Compound	Space group	Functional	Electron effective mass [m0]
Cl4 Cs1 F1	C2/m, no. 12	r2SCAN+rVV10	0.65
Ag1 Bi2 O6 Sb1	R3, no. 146	r2SCAN meta-GGA	1.80
cadmium selenite (CdSeO3)	P2_1/c, no. 14	r2SCAN meta-GGA	1.20
C10H10Cl2N2	C2/c	r2SCAN+rVV10	8.40
Al2 Ra1 S4	Cccm, no. 66	r2SCAN+rVV10	0.68
Br7 Cs1 Hg2 Rb2	I4/mmm, no. 139	r2SCAN+rVV10	0.36
CuC3N3H4Cl	P-1, no. 2	r2SCAN+rVV10	2.90
O6 Sc2 W1	P321, no. 150	r2SCAN meta-GGA	2.20
La4O4S3	Amm2	r2SCAN meta-GGA	0.53
MnH3C7O3	P-1	r2SCAN+rVV10	13.00
Bi1 Mn1 O4	I4_1/a, no. 88	r2SCAN+U	2.50
Lu2 S4 Sr1	Pnma, no. 62	r2SCAN meta-GGA	0.48
C10H10O3	P-1, no. 2	r2SCAN+rVV10	3.90
O8 Tl1 V2 Y1	I-4m2, no. 119	r2SCAN meta-GGA	1.50
Cs4Na2BiSb	P-6m2	r2SCAN+rVV10	0.18
In1 Na1 O1 S1	Pmc2_1, no. 26	r2SCAN meta-GGA	0.32
Bi1 Lu1 O6 Ra2	Fm-3m, no. 225	r2SCAN meta-GGA	0.31
Ca3TcO6	R-3	r2SCAN meta-GGA	3.40
Cl4 Hg2 In1 Tl1	P1, no. 1	r2SCAN+rVV10	0.97
C13H14O2	P21	r2SCAN+rVV10	7.80
SrSnGe2S6	C2/c	r2SCAN+rVV10	0.89
Bi1 Ca1 Cl6 In1	P-31c, no. 163	r2SCAN+rVV10	1.50
Y2MnS4	Cmc21	r2SCAN meta-GGA	0.60
SrIrF6	R-3	r2SCAN meta-GGA	17.00
Fe1 N1 Na1	P2_1/c, no. 14	r2SCAN meta-GGA	1.40
Br6 Na1 Rb2 Rh1	P-3m1, no. 164	r2SCAN+rVV10	1.10
trigonal iron thiogallate	-	r2SCAN+rVV10	8.10
Cl4 Cs1 Rb3	Cmmm, no. 65	r2SCAN+rVV10	0.43
BiHg4Se2Cl5	P21/c	r2SCAN+rVV10	0.47
I6 In2 Zr1	R-3, no. 148	r2SCAN+rVV10	2.80
Cl6 In1 Mg1 V1	C2, no. 5	r2SCAN+U+rVV10	2.50
C9H10ClFO2S	P-1, no. 2	r2SCAN+rVV10	3.70